With RPBE on r2SCAN geometries, we obtain for dissolved Pd in NiSi [Pnma] (rich limits set by the pure elements or spontaneous vacancies, ignoring other compounds) (remark: the same calculation in r2SCAN missed its lab check; may not be converged with the cell's size; this route is in doubt) an activation energy for Si-vacancy-mediated diffusion at equilibrium under Ni-rich conditions, referenced to the most stable site of 1.79 eV and an activation energy for Si-vacancy-mediated diffusion at equilibrium under Si-rich conditions, referenced to the most stable site of 4.48 eV.
Calculations on gold impurity atoms dissolved in orthorhombic TiSi$_2$ [Fddd, orthorhombic] (chemical-potential range limited by precipitation of the pure elements or by vacancies forming spontaneously, without other compounds as competing phases) with PBEsol on r2SCAN geometries (remark: the same calculation in r2SCAN missed its lab check) yield an activation energy for Si-vacancy-mediated diffusion at equilibrium under Ti-rich conditions, referenced to the most stable site of 2.36 eV and an activation energy for Si-vacancy-mediated diffusion at equilibrium under Si-rich conditions, referenced to the most stable site of 4.26 eV.